With SOGGA, we obtain for B2CPt2Th(100) (I4/mmm) (3.8 Å thin film) a DOS within ~0.2 eV of EF of 0.450 states/eV per atom.

Calculations on AuSbYb(10-10) (P6_3mc) (4.0 Å thin film) with SCAN+rVV10 (remark: doubtful) yield a DOS within ~0.2 eV of EF of 0.317 states/eV per atom.

With HSE06, we obtain for Pt5Sc2Zn(100) (Pbam) (11.1 Å thin film) a DOS within ~0.2 eV of EF of 0.232 states/eV per atom.

Calculations on a film, in (001) orientation, of Au5Ga2Zn2 (thickness: approx. 10 Å, indexing: ordered cell, substitution: Cu for outermost Au) with PBEsol yield a DOS within ~0.2 eV of EF of 0.272 states/eV per atom.

Calculations on the (001) surface of NbW6Mo5 (Immm) (13.4 Å film) with BEEF-vdW (remark: doubtful) yield a DOS within ~0.2 eV of EF of 0.660 states/eV per atom.

With PBEsol, we obtain for Al5Pt4Rh(101) (P4/m) (11.3 Å thin film) a DOS within ~0.2 eV of EF of 0.429 states/eV per atom.

With r2SCAN+SOC, we obtain for Pd2RhSn3Y3(10-10) (P-62m) (19.5 Å thin film) a DOS within ~0.2 eV of EF of 0.479 states/eV per atom.

With PBEsol, we obtain for CoPdPt2(11-20) (R-3m) (6.8 Å thin film) a DOS within ~0.2 eV of EF of 1.223 states/eV per atom, a spin polarisation of the electronic states near the Fermi level of -23.06 % and a maximum site-projected spin moment of 2.113 Bohr magnetons.

Calculations on PtScSn(110) (F-43m) (9.0 Å thin film) with PBEsol yield a DOS within ~0.2 eV of EF of 0.756 states/eV per atom.

With PBEsol, we obtain for HfLa2Pt2Zr(001) (Ibam) (9.3 Å thin film) a DOS within ~0.2 eV of EF of 1.070 states/eV per atom.

Calculations on the (001) surface of Ba4PoI4 (C2/m) (10.4 Å film) with r²SCAN yield a DOS within ~0.2 eV of EF of 0.435 states/eV per atom.

Calculations on Ge3RhSr(100) (I4mm) (4.4 Å thin film) with r²SCAN yield a DOS within ~0.2 eV of EF of 0.614 states/eV per atom.